DFT results

Within PBEsol, a neutral Sb-on-Al antisite in Ga2Al2P3Sb (C2) (32-atom cell) is found to have a theoretical energy of the lowest unoccupied state relative to the highest occupied state of 0.087 eV.
Within PBEsol, N substituting for O (site 4 of 5) in ScAlTiO5 (Cmc21) (1 in 30) is found to have a theoretical energy of the lowest unoccupied state relative to the highest occupied state of 0.422 eV.
Within HSE06, S substituting for P in RuAsP (P2/m) (12.5% S) is found to have a theoretical energy of the lowest unoccupied state relative to the highest occupied state of 0.000 eV.
S substituting for Te in Cu2CdSnTe4 (I-42m) (25% S) was studied in revPBE0, where its theoretical energy of the lowest unoccupied state relative to the highest occupied state equals 1.350 eV.